Calculations on S1 Se2 Y2 (Cmcm) with hybrid DFT (HSE06) yield a calculated direct band gap of 1.79 eV. With r2SCAN+rVV10, we obtain for PbCl6 (P4/mmm) an E_f of -0.62 eV per atom. Calculations on Cu1 S4 Zr2 (Fd-3m) with linear response in r2SCAN yield a λ_e-ph of 0.50. With r2SCAN+rVV10, we obtain for K1 Na2 Nb3 O9 (P3c1) a calculated direct band gap of 2.97 eV.